Computed values

orthorhombic V₃GeN (Cmcm), C atom occupying a N lattice site (C_N), site fraction 1/6 by DFT-r2SCAN => substitution energy 1.2 eV
Na2Mg2SbAs (Pmma), Ge substituting for Sb, 1 in 4 by DFT-r2SCAN (remark: doubtful: it includes the strain energy of another functional's geometry) => substitution energy 1.8 eV
chalcopyrite zinc germanium arsenide, Se atom occupying an As lattice site (Se_As), site fraction 1/16 by DFT (LDA) (remark: doubtful: it includes the strain energy of another functional's geometry) => substitution energy 0.2 eV
orthorhombic SnHfO₄ (Cmmm), Ga atom occupying a Hf lattice site (Ga_Hf), site fraction 1/4 by PET-MAD-S 1.6 (machine-learned potential) => substitution energy 7.6 eV
chalcopyrite silver gallium sulfide (I-42d), Ge atom occupying a Ga lattice site (Ge_Ga), site fraction 1/8 by PBE+D3 (remark: doubtful: it includes the strain energy of another functional's geometry) => substitution energy 1.9 eV
trigonal InGa₃Te₄ (P3m1), Zn atom occupying a Ga lattice site (Zn_Ga) (site 1 of 3), site fraction 1/12 by PBE+D3(BJ) => substitution energy 0.3 eV
rhombohedral MoSSe (R3m), P atom occupying a S lattice site (P_S), -3% biaxial strain in the (0001) plane (indexed on the ordered cell), 1 in 12 by DFT (LDA) (remark: doubtful: it includes the strain energy of another functional's geometry) => substitution energy 1.9 eV
trigonal HfNb₃Al₂C₂ (P3m1), Ta atom occupying a Nb lattice site (Ta_Nb) (site 2 of 3), site fraction 1/12 by LAK (remark: doubtful: it includes the strain energy of another functional's geometry) => substitution energy 0.0 eV
Ir (iridium), Cu on a lattice site (Cu_Ir), site fraction 1/27 by DFT-PBEsol => substitution energy 0.8 eV
orthorhombic Ta₅Si₃ (pentatantalum trisilicide) (Fmmm), Sb atom occupying a Si lattice site (Sb_Si) (10-fold site), site fraction 1/12 by r2SCAN+SOC (remark: doubtful: it includes the strain energy of another functional's geometry) => substitution energy 1.8 eV
Tl3AsO4 (P63), Sn substituting for As, 1 in 4 by SevenNet-l3i5 (machine-learned potential) => substitution energy 1.3 eV
ZnSnSb2 (I-42d), Ge substituting for Sb, 1 in 16 by optB88-vdW (remark: doubtful: it includes the strain energy of another functional's geometry) => substitution energy 0.4 eV
monoclinic Mg₂Cd₃Te₅ (Cm), In atom occupying a Mg lattice site (In_Mg) (site 2 of 2), site fraction 1/6 by PET-MAD-S 1.6 (machine-learned potential) => substitution energy 1.6 eV
monoclinic Al₃GaO₆ (Cm), Si atom occupying an Al lattice site (Si_Al) (site 1 of 3), site fraction 1/9 by DFT-r2SCAN (remark: doubtful: it includes the strain energy of another functional's geometry) => substitution energy 4.7 eV
LuIn2GaO6 (R3), N substituting for O (site 1 of 2), 1 in 24 by DFT-r2SCAN (remark: doubtful: it includes the strain energy of another functional's geometry) => substitution energy 4.9 eV
tetragonal CaMgF₄ (I4₁md), Au atom occupying a Ca lattice site (Au_Ca), site fraction 1/4 by MACE-MPA-0 (machine-learned potential) => substitution energy 9.6 eV
tetragonal CuAl₃ (P4/mmm), In atom occupying an Al lattice site (In_Al) (next to 12 Al), site fraction 1/24 by DFT-PBEsol => substitution energy 0.6 eV
tetragonal SnSiGe₂ (P-4m2), P atom occupying a Ge lattice site (P_Ge), site fraction 1/16 by DFT-r2SCAN => substitution energy 0.4 eV
NaMg4Sc (F-43m), Hf substituting for Sc, 1 in 4 by PET-OMat-S (machine-learned potential) => substitution energy 1.2 eV
SrAg2Si2 (I4/mmm), Sn substituting for Si, 1 in 10 by PET-OMAD-S (machine-learned potential) => substitution energy 0.1 eV
rhombohedral Pb₄S₃Se (R-3m), As atom occupying a S lattice site (As_S) (site 2 of 2), site fraction 1/12 by DFT-PBE => substitution energy 1.7 eV
MoWSe3Te (P3m1), As substituting for Se (site 4 of 6), 1 in 18 by PBE+D3(BJ) => substitution energy 1.4 eV
monoclinic TaNb₂C₃ (P2/m), Ti atom occupying a Ta lattice site (Ti_Ta), site fraction 1/4 by DFT-PBEsol => substitution energy -0.7 eV
tetragonal GaB₂P₃ (I-4m2), S atom occupying a P lattice site (S_P) (next to 2 B), site fraction 1/15 by DFT (LDA) (remark: doubtful: it includes the strain energy of another functional's geometry) => substitution energy 0.5 eV
rutile magnesium fluoride (P4₂/mnm), H atom occupying a F lattice site (H_F), site fraction 1/16 by DFT-PBEsol => substitution energy 5.1 eV
trigonal Mg₂Zn₄S₃Se₃ (P3m1), Ga atom occupying a Zn lattice site (Ga_Zn) (site 2 of 4), site fraction 1/12 by DFT-PBEsol => substitution energy 1.3 eV
orthorhombic Pd₃Ni₄Ge₄Si (Fmm2), Zn atom occupying a Pd lattice site (Zn_Pd) (site 1 of 2), site fraction 1/6 by DFT-r2SCAN => substitution energy 0.8 eV
trigonal PtPd₃Te₄Se₄ (P3m1), S atom occupying a Se lattice site (S_Se) (site 2 of 4), site fraction 1/12 by MACE-MPA-0 (machine-learned potential) => substitution energy 0.3 eV
potassium zinc fluoride fluoroperovskite, Ag atom occupying a Zn lattice site (Ag_Zn), site fraction 1/8 by vdW-DF-cx (remark: doubtful: it includes the strain energy of another functional's geometry) => substitution energy 4.7 eV
Ti2Ag (I4/mmm), In substituting for Ag, 1 in 9 by PET-OMAD-S (machine-learned potential) => substitution energy -0.4 eV
molybdenite (molybdenum disulfide) (P6₃/mmc), Fe atom occupying a Mo lattice site (Fe_Mo), site fraction 1/8 by MACE-MPA-0+D3(BJ) (machine-learned potential) => substitution energy 2.4 eV
monoclinic Ga₅As₄Bi (Cm), Se atom occupying an As lattice site (Se_As) (site 2 of 2), site fraction 1/12 by DFT-PBEsol (remark: doubtful) => substitution energy 0.2 eV